First-principles data

La3Zn2Ga (space group P4/mmm) | PET-OMat-S (machine-learned potential) | mean atomic volume: 27 Å^3/atom
Co5Pt (space group Cmmm) | DFT (r2SCAN) | mean atomic volume: 12 Å^3/atom
orthorhombic FeVNb (space group Imma) | hybrid DFT (HSE06) | mean atomic volume: 14 Å^3/atom
orthorhombic ordered Ge0.25Sn0.75Te0.75Se0.25 (space group Amm2) | hybrid DFT (HSE06) | mean atomic volume: 30 Å^3/atom
TaNiCo2Cu2 (space group Imm2) | TM | mean atomic volume: 12 Å^3/atom
Al4P3As (space group R-3m) | DFT (LDA) | mean atomic volume: 16 Å^3/atom
cubic ordered Mg0.75Zn0.25O (space group Pm-3m), at a pressure of 15 GPa | DFT (PBEsol) | mean atomic volume: 9 Å^3/atom
orthorhombic NiZr3N (space group Cmcm) | DFT (PBEsol) | mean atomic volume: 16 Å^3/atom